DFT results

LAK on r2SCAN geometries predicts that an O atom (neighbours Ga at 1.86 Å (which has 4 O), Ga at 1.88 Å (3 O), Zn at 1.97 Å (4 O); 2.87 Å from the defect) at an O vacancy (charge +1; the missing O was bonded to 2 Ga and 1 Zn; nearest metals Ga at 1.7 Å, Zn at 2.9 Å, Ga at 3.0 Å, Ga at 3.1 Å and Ga at 3.3 Å) in a-InGaZnO (In:Ga:Zn = 1:3:2) (remark: not checked against measurements; a learned potential made the glass; this form is never the stable one in HSE06) has an oxygen-17 isotropic hyperfine coupling (HFC) of -80.0 MHz, a ¹⁷O hyperfine principal value (smallest in magnitude) of -69.0 MHz, an intermediate-magnitude ¹⁷O A-tensor principal component of -69.0 MHz and a ¹⁷O hyperfine coupling A_zz (largest-magnitude principal value) of -102 MHz. r²SCAN gives an O atom (neighbours Ga at 1.81 Å (which has 3 O), Ga at 1.89 Å (4 O), In at 2.20 Å (5 O); 3.29 Å from the defect) at an O vacancy (charge +1; the missing O was bonded to 2 In and 1 Ga; nearest metals In at 1.8 Å, Ga at 2.0 Å, Zn at 3.0 Å, In at 3.1 Å and Ga at 3.4 Å) in amorphous InGaZnO4 of low density (4.75 g/cm³) (remark: not checked against measurements; a learned potential made the glass; this form is never the stable one in HSE06) an oxygen-17 isotropic hyperfine coupling (HFC) of -24.8 MHz, a ¹⁷O hyperfine principal value (smallest in magnitude) of -12.1 MHz, an intermediate-magnitude ¹⁷O A-tensor principal component of -12.4 MHz and a ¹⁷O hyperfine coupling A_zz (largest-magnitude principal value) of -49.9 MHz. r²SCAN predicts that an O atom (neighbours Ga at 1.85 Å (which has 4 O), Ga at 1.88 Å (4 O), In at 2.12 Å (6 O); 2.48 Å from the defect) at an O vacancy (charge +1; the missing O was bonded to 1 In and 2 Ga; nearest metals In at 2.0 Å, Ga at 2.0 Å, Ga at 3.1 Å, Ga at 3.1 Å and Ga at 3.5 Å) in a-In-Ga-O (cation ratio In:Ga = 1:5) (remark: not checked against measurements; a learned potential made the glass; this form is never the stable one in HSE06) has an oxygen-17 isotropic hyperfine coupling (HFC) of -45.2 MHz, a ¹⁷O hyperfine principal value (smallest in magnitude) of -36.4 MHz, an intermediate-magnitude ¹⁷O A-tensor principal component of -36.4 MHz and a ¹⁷O hyperfine coupling A_zz (largest-magnitude principal value) of -62.9 MHz. r²SCAN predicts that an O atom (neighbours In at 2.11 Å (which has 6 O), In at 2.23 Å (5 O), In at 2.26 Å (6 O), In at 2.48 Å (6 O); 2.39 Å from the defect) at interstitial H (charge 0; as H on metal; nearest metals In at 2.2 Å, In at 2.6 Å, Ga at 2.6 Å, In at 2.7 Å and In at 3.0 Å) in a-InGaZnO (In:Ga:Zn = 4:1:1) (remark: a learned potential made the glass; the structure isn't a minimum in HSE06; this form is never the stable one in HSE06) has an oxygen-17 isotropic hyperfine coupling (HFC) of -25.4 MHz, a ¹⁷O hyperfine principal value (smallest in magnitude) of -0.5 MHz, an intermediate-magnitude ¹⁷O A-tensor principal component of -1.0 MHz and a ¹⁷O hyperfine coupling A_zz (largest-magnitude principal value) of -74.8 MHz. r²SCAN gives an O atom (neighbours Zn at 1.91 Å (which has 4 O), Zn at 1.95 Å (4 O), Zn at 2.08 Å (5 O), In at 2.15 Å (5 O); 4.81 Å from the defect) at interstitial H (charge 0; as H on metal; nearest metals Zn at 1.7 Å, Zn at 1.7 Å, Zn at 2.6 Å, Zn at 3.3 Å and Ga at 3.4 Å) in a-InGaZnO (In:Ga:Zn = 1:3:6) (remark: a learned potential made the glass; the structure isn't a minimum in HSE06; this form is never the stable one in HSE06) an oxygen-17 isotropic hyperfine coupling (HFC) of -16.9 MHz, a ¹⁷O hyperfine principal value (smallest in magnitude) of -0.1 MHz, an intermediate-magnitude ¹⁷O A-tensor principal component of -0.4 MHz and a ¹⁷O hyperfine coupling A_zz (largest-magnitude principal value) of -50.2 MHz. LAK on r2SCAN geometries gives an O atom (neighbours Zn at 1.95 Å (which has 4 O), In at 2.09 Å (4 O), In at 2.14 Å (5 O), In at 2.24 Å (7 O); 3.15 Å from the defect) at an O vacancy (charge +1; the missing O was bonded to 2 In, 1 Ga and 1 Zn; nearest metals Zn at 1.6 Å, In at 1.9 Å, In at 2.4 Å, Ga at 2.6 Å and Ga at 3.7 Å) in a-InGaZnO (In:Ga:Zn = 2:3:1) (remark: not checked against measurements; a learned potential made the glass; it may ionize in a larger cell; this form is never the stable one in HSE06) an oxygen-17 isotropic hyperfine coupling (HFC) of -63.9 MHz, a ¹⁷O hyperfine principal value (smallest in magnitude) of -53.7 MHz, an intermediate-magnitude ¹⁷O A-tensor principal component of -54.1 MHz and a ¹⁷O hyperfine coupling A_zz (largest-magnitude principal value) of -83.9 MHz. r²SCAN predicts that an O atom (neighbours Ga at 1.79 Å (which has 4 O), Zn at 1.93 Å (3 O), Zn at 1.96 Å (4 O); 3.35 Å from the defect) at an O vacancy (charge +1; the missing O was bonded to 4 Zn; nearest metals Zn at 1.9 Å, Zn at 1.9 Å, Zn at 2.1 Å, Zn at 2.8 Å and Ga at 3.3 Å) in amorphous Ga-Zn oxide (Ga:Zn = 1:1) (remark: not checked against measurements; a learned potential made the glass; this form is never the stable one in HSE06) has an oxygen-17 isotropic hyperfine coupling (HFC) of -43.1 MHz, a ¹⁷O hyperfine principal value (smallest in magnitude) of -32.9 MHz, an intermediate-magnitude ¹⁷O A-tensor principal component of -33.2 MHz and a ¹⁷O hyperfine coupling A_zz (largest-magnitude principal value) of -63.3 MHz. HSE06 on r2SCAN geometries predicts that an O atom (neighbours Zn at 2.08 Å (which has 4 O), In at 2.17 Å (5 O), In at 2.25 Å (6 O), In at 2.27 Å (6 O); 2.4 Å from the defect) at interstitial H (charge 0; as H on metal; nearest metals In at 2.4 Å, Zn at 2.7 Å, Zn at 2.8 Å, Zn at 3.0 Å and In at 3.1 Å) in a-InGaZnO (In:Ga:Zn = 3:1:2) (remark: a learned potential made the glass; the structure isn't a minimum in HSE06; this form is never the stable one in HSE06) has an oxygen-17 isotropic hyperfine coupling (HFC) of -24.6 MHz, a ¹⁷O hyperfine principal value (smallest in magnitude) of -13.2 MHz, an intermediate-magnitude ¹⁷O A-tensor principal component of -13.4 MHz and a ¹⁷O hyperfine coupling A_zz (largest-magnitude principal value) of -47.2 MHz. r²SCAN predicts that an O atom (neighbours Ga at 1.78 Å (which has 3 O), Zn at 1.90 Å (4 O), In at 2.24 Å (6 O); 3.06 Å from the defect) at an O vacancy (charge +1; the missing O was bonded to 1 In, 1 Ga and 1 Zn; nearest metals Ga at 1.7 Å, In at 2.0 Å, Zn at 2.5 Å, Ga at 3.2 Å and Ga at 3.5 Å) in a-InGaZnO (In:Ga:Zn = 1:4:1) (remark: not checked against measurements; a learned potential made the glass; this form is never the stable one in HSE06) has an oxygen-17 isotropic hyperfine coupling (HFC) of -23.9 MHz, a ¹⁷O hyperfine principal value (smallest in magnitude) of -8.6 MHz, an intermediate-magnitude ¹⁷O A-tensor principal component of -9.4 MHz and a ¹⁷O hyperfine coupling A_zz (largest-magnitude principal value) of -53.8 MHz. HSE06 on r2SCAN geometries predicts that an O atom (neighbours In at 2.07 Å (which has 5 O), In at 2.07 Å (4 O), In at 2.25 Å (5 O); 2.17 Å from the defect) at an O vacancy holding one H (charge 0; as H on metal; the missing O was bonded to 4 In; nearest metals In at 2.0 Å, In at 2.2 Å, In at 2.2 Å, In at 2.7 Å and Zn at 3.6 Å) in a-In-Zn-O (cation ratio In:Zn = 2:1) (remark: not checked against measurements; a learned potential made the glass; it may ionize in a larger cell; this form is never the stable one in HSE06) has an oxygen-17 isotropic hyperfine coupling (HFC) of -63.0 MHz, a ¹⁷O hyperfine principal value (smallest in magnitude) of -48.5 MHz, an intermediate-magnitude ¹⁷O A-tensor principal component of -49.0 MHz and a ¹⁷O hyperfine coupling A_zz (largest-magnitude principal value) of -91.5 MHz. HSE06 on r2SCAN geometries gives an O atom (neighbours Ga at 1.82 Å (which has 3 O), Ga at 1.85 Å (5 O), Ga at 2.06 Å (5 O); 3.77 Å from the defect) at interstitial H (charge 0; as a hydroxyl; nearest metals Ga at 2.4 Å, Ga at 2.6 Å, Ga at 2.6 Å, Ga at 3.2 Å and Ga at 3.2 Å) in amorphous Ga₂O₃ (a-Ga₂O₃) (remark: not checked against measurements; a learned potential made the glass; this form is never the stable one in HSE06) an oxygen-17 isotropic hyperfine coupling (HFC) of -68.8 MHz, a ¹⁷O hyperfine principal value (smallest in magnitude) of -58.6 MHz, an intermediate-magnitude ¹⁷O A-tensor principal component of -59.0 MHz and a ¹⁷O hyperfine coupling A_zz (largest-magnitude principal value) of -88.9 MHz. r²SCAN gives an O atom (neighbours Zn at 1.97 Å (which has 4 O), Zn at 2.06 Å (4 O), In at 2.16 Å (6 O), In at 2.26 Å (6 O); 3.02 Å from the defect) at an O vacancy (charge +1; the missing O was bonded to 2 In and 2 Zn; nearest metals Zn at 1.7 Å, In at 2.3 Å, In at 2.8 Å, Zn at 3.1 Å and Ga at 3.1 Å) in a-InGaZnO (In:Ga:Zn = 1:1:2) (remark: not checked against measurements; a learned potential made the glass; it may ionize in a larger cell; this form is never the stable one in HSE06) an oxygen-17 isotropic hyperfine coupling (HFC) of -69.0 MHz, a ¹⁷O hyperfine principal value (smallest in magnitude) of -60.6 MHz, an intermediate-magnitude ¹⁷O A-tensor principal component of -60.9 MHz and a ¹⁷O hyperfine coupling A_zz (largest-magnitude principal value) of -85.4 MHz. r²SCAN predicts that an O atom (neighbours Ga at 1.83 Å (which has 3 O), Zn at 1.93 Å (4 O), Ga at 1.95 Å (6 O); 2.91 Å from the defect) at an O vacancy holding one H (charge 0; as H on metal; the missing O was bonded to 3 Ga; nearest metals Ga at 1.9 Å, Ga at 1.9 Å, Ga at 2.0 Å, Ga at 3.6 Å and Zn at 3.7 Å) in amorphous Ga-Zn oxide (Ga:Zn = 5:1) (remark: not checked against measurements; a learned potential made the glass; this form is never the stable one in HSE06) has an oxygen-17 isotropic hyperfine coupling (HFC) of -107 MHz, a ¹⁷O hyperfine principal value (smallest in magnitude) of -82.0 MHz, an intermediate-magnitude ¹⁷O A-tensor principal component of -82.0 MHz and a ¹⁷O hyperfine coupling A_zz (largest-magnitude principal value) of -158 MHz. LAK on r2SCAN geometries gives an O atom (neighbours Ga at 2.03 Å (which has 5 O), Ga at 2.07 Å (4 O), In at 2.13 Å (5 O), In at 2.24 Å (4 O); 2.48 Å from the defect) at an O vacancy holding one H (charge 0; as H on metal; the missing O was bonded to 3 In and 1 Ga; nearest metals Ga at 1.8 Å, In at 2.2 Å, In at 2.4 Å, In at 2.8 Å and Ga at 3.0 Å) in a-In-Ga-O (cation ratio In:Ga = 1:2) (remark: not checked against measurements; a learned potential made the glass; this form is never the stable one in HSE06) an oxygen-17 isotropic hyperfine coupling (HFC) of -52.3 MHz, a ¹⁷O hyperfine principal value (smallest in magnitude) of -43.3 MHz, an intermediate-magnitude ¹⁷O A-tensor principal component of -43.8 MHz and a ¹⁷O hyperfine coupling A_zz (largest-magnitude principal value) of -69.8 MHz. r²SCAN gives an O atom (neighbours Zn at 1.92 Å (which has 4 O), Zn at 1.95 Å (4 O), Zn at 1.97 Å (3 O), In at 2.28 Å (6 O); 3.37 Å from the defect) at an O vacancy (charge +1; the missing O was bonded to 1 In and 2 Zn; nearest metals Zn at 1.7 Å, Zn at 2.0 Å, In at 2.4 Å, In at 3.4 Å and Zn at 3.6 Å) in amorphous In-Zn oxide (In:Zn = 1:1) (remark: not checked against measurements; a learned potential made the glass; the structure isn't a minimum in HSE06; it may ionize in a larger cell; this form is never the stable one in HSE06) an oxygen-17 isotropic hyperfine coupling (HFC) of -39.3 MHz, a ¹⁷O hyperfine principal value (smallest in magnitude) of -30.0 MHz, an intermediate-magnitude ¹⁷O A-tensor principal component of -30.3 MHz and a ¹⁷O hyperfine coupling A_zz (largest-magnitude principal value) of -57.8 MHz. HSE06 on r2SCAN geometries predicts that an O atom (neighbours Zn at 1.97 Å (which has 4 O), Zn at 2.03 Å (5 O), In at 2.18 Å (5 O), In at 2.26 Å (6 O); 2.44 Å from the defect) at interstitial H (charge 0; as H on metal; nearest metals Zn at 1.7 Å, Zn at 1.8 Å, In at 2.3 Å, In at 2.7 Å and Zn at 3.5 Å) in a-In-Zn-O (cation ratio In:Zn = 1:2) (remark: a learned potential made the glass; this form is never the stable one in HSE06) has an oxygen-17 isotropic hyperfine coupling (HFC) of -25.3 MHz, a ¹⁷O hyperfine principal value (smallest in magnitude) of -12.2 MHz, an intermediate-magnitude ¹⁷O A-tensor principal component of -12.3 MHz and a ¹⁷O hyperfine coupling A_zz (largest-magnitude principal value) of -51.3 MHz. r²SCAN predicts that an O atom (neighbours Zn at 1.93 Å (which has 4 O), Zn at 1.96 Å (4 O), Zn at 1.98 Å (4 O), Zn at 2.07 Å (4 O); 2.62 Å from the defect) at interstitial H (charge 0; as H on metal; nearest metals Zn at 1.7 Å, Zn at 1.8 Å, Zn at 2.1 Å, Zn at 3.0 Å and Zn at 3.1 Å) in a-In-Zn-O (cation ratio In:Zn = 1:5) (remark: a learned potential made the glass; the structure isn't a minimum in HSE06; this form is never the stable one in HSE06) has an oxygen-17 isotropic hyperfine coupling (HFC) of -16.7 MHz, a ¹⁷O hyperfine principal value (smallest in magnitude) of 0.0 MHz, an intermediate-magnitude ¹⁷O A-tensor principal component of 0.3 MHz and a ¹⁷O hyperfine coupling A_zz (largest-magnitude principal value) of -50.5 MHz. r²SCAN gives an O atom (neighbours In at 2.16 Å (which has 4 O), In at 2.17 Å (5 O), In at 2.23 Å (6 O), In at 2.23 Å (6 O); 3.74 Å from the defect) at an O vacancy (charge +1; the missing O was bonded to 4 In; nearest metals In at 2.0 Å, In at 2.3 Å, In at 2.4 Å, In at 2.6 Å and In at 3.7 Å) in amorphous In-Ga-Zn oxide (In:Ga:Zn = 5:1:3) (remark: not checked against measurements; a learned potential made the glass; it may ionize in a larger cell; this form is never the stable one in HSE06) an oxygen-17 isotropic hyperfine coupling (HFC) of -33.8 MHz, a ¹⁷O hyperfine principal value (smallest in magnitude) of -25.4 MHz, an intermediate-magnitude ¹⁷O A-tensor principal component of -25.7 MHz and a ¹⁷O hyperfine coupling A_zz (largest-magnitude principal value) of -50.3 MHz. HSE06 on r2SCAN geometries predicts that an O atom (neighbours Ga at 1.86 Å (which has 4 O), Zn at 2.11 Å (4 O), Zn at 2.30 Å (5 O), In at 2.39 Å (6 O); 2.46 Å from the defect) at interstitial H (charge 0; as H on metal; nearest metals Zn at 1.7 Å, Ga at 2.0 Å, In at 2.9 Å, In at 3.0 Å and Ga at 3.2 Å) in a-InGaZnO (In:Ga:Zn = 2:1:2) (remark: a learned potential made the glass; the structure isn't a minimum in HSE06; this form is never the stable one in HSE06) has an oxygen-17 isotropic hyperfine coupling (HFC) of -32.7 MHz, a ¹⁷O hyperfine principal value (smallest in magnitude) of -4.0 MHz, an intermediate-magnitude ¹⁷O A-tensor principal component of -4.7 MHz and a ¹⁷O hyperfine coupling A_zz (largest-magnitude principal value) of -89.4 MHz. r²SCAN predicts that an O atom (neighbours Ga at 1.95 Å (which has 4 O), Ga at 1.96 Å (3 O), Zn at 1.97 Å (4 O), Zn at 2.15 Å (4 O); 1.69 Å from the defect) at an O vacancy holding one H (charge 0; as H on metal; the missing O was bonded to 3 Ga; nearest metals Ga at 1.7 Å, Ga at 1.9 Å, Ga at 2.1 Å, Zn at 2.6 Å and Zn at 3.4 Å) in a-Ga-Zn-O (cation ratio Ga:Zn = 1:2) (remark: not checked against measurements; a learned potential made the glass; it may ionize in a larger cell; this form is never the stable one in HSE06) has an oxygen-17 isotropic hyperfine coupling (HFC) of -71.2 MHz, a ¹⁷O hyperfine principal value (smallest in magnitude) of -60.9 MHz, an intermediate-magnitude ¹⁷O A-tensor principal component of -61.3 MHz and a ¹⁷O hyperfine coupling A_zz (largest-magnitude principal value) of -91.5 MHz. LAK on r2SCAN geometries predicts that an O atom (neighbours Zn at 1.92 Å (which has 4 O), Ga at 2.02 Å (5 O), In at 2.26 Å (5 O), In at 2.37 Å (5 O); 2.54 Å from the defect) at an O vacancy (charge +1; the missing O was bonded to 2 In and 2 Zn; nearest metals In at 1.8 Å, Zn at 1.8 Å, Zn at 2.4 Å, In at 2.4 Å and Zn at 3.7 Å) in a-InGaZnO (In:Ga:Zn = 2:1:3) (remark: not checked against measurements; a learned potential made the glass; it may ionize in a larger cell; this form is never the stable one in HSE06) has an oxygen-17 isotropic hyperfine coupling (HFC) of -42.5 MHz, a ¹⁷O hyperfine principal value (smallest in magnitude) of -31.1 MHz, an intermediate-magnitude ¹⁷O A-tensor principal component of -31.3 MHz and a ¹⁷O hyperfine coupling A_zz (largest-magnitude principal value) of -65.2 MHz. HSE06 on r2SCAN geometries gives an O atom (neighbours Zn at 1.92 Å (which has 3 O), Zn at 1.99 Å (4 O), Zn at 2.02 Å (4 O), In at 2.20 Å (6 O); 2.75 Å from the defect) at an O vacancy (charge +1; the missing O was bonded to 1 In and 3 Zn; nearest metals Zn at 1.6 Å, In at 2.1 Å, Zn at 2.1 Å, Zn at 2.5 Å and Zn at 3.1 Å) in amorphous In-Zn oxide (In:Zn = 1:3) (remark: not checked against measurements; a learned potential made the glass; it may ionize in a larger cell; this form is never the stable one in HSE06) an oxygen-17 isotropic hyperfine coupling (HFC) of -42.1 MHz, a ¹⁷O hyperfine principal value (smallest in magnitude) of -34.5 MHz, an intermediate-magnitude ¹⁷O A-tensor principal component of -34.9 MHz and a ¹⁷O hyperfine coupling A_zz (largest-magnitude principal value) of -56.8 MHz. HSE06 on r2SCAN geometries gives an O atom (neighbours In at 2.10 Å (which has 7 O), In at 2.10 Å (5 O), In at 2.17 Å (4 O), In at 2.28 Å (7 O); 2.95 Å from the defect) at an O vacancy (charge +1; the missing O was bonded to 3 In and 1 Ga; nearest metals Ga at 2.1 Å, In at 2.1 Å, In at 2.3 Å, In at 2.5 Å and Ga at 3.3 Å) in a-In-Ga-O (cation ratio In:Ga = 1:1) (remark: not checked against measurements; a learned potential made the glass; this form is never the stable one in HSE06) an oxygen-17 isotropic hyperfine coupling (HFC) of -72.5 MHz, a ¹⁷O hyperfine principal value (smallest in magnitude) of -61.1 MHz, an intermediate-magnitude ¹⁷O A-tensor principal component of -61.7 MHz and a ¹⁷O hyperfine coupling A_zz (largest-magnitude principal value) of -94.7 MHz. r²SCAN predicts that an O atom (neighbours Ga at 1.87 Å (which has 4 O), Zn at 1.93 Å (3 O), Zn at 2.00 Å (3 O), Zn at 2.11 Å (4 O); 2.87 Å from the defect) at an O vacancy (charge +1; the missing O was bonded to 4 Zn; nearest metals Zn at 1.8 Å, Zn at 2.1 Å, Zn at 2.3 Å, Zn at 2.5 Å and Zn at 3.4 Å) in a-Ga-Zn-O (cation ratio Ga:Zn = 1:5) (remark: not checked against measurements; a learned potential made the glass; this form is never the stable one in HSE06) has an oxygen-17 isotropic hyperfine coupling (HFC) of -76.0 MHz, a ¹⁷O hyperfine principal value (smallest in magnitude) of -65.0 MHz, an intermediate-magnitude ¹⁷O A-tensor principal component of -66.0 MHz and a ¹⁷O hyperfine coupling A_zz (largest-magnitude principal value) of -96.0 MHz.